DFT results

BEEF-vdW on rev-vdW-DF2 geometries gives an ordered monolayer of the phosphonic acid C10H6F17O3P (R-PO(OH)2 → RPO3H* + ½ H2, R = 1H,1H,2H,2H-perfluorodecyl) on bare Cu(100) (2.63 molecules per nm², 1 per cell) (remark: not checked against measurements) a reaction energy per molecule (from the uncoated surface and the gas, negative if favourable) of -2.05 eV and a work function of the uncoated surface of 4.73 eV.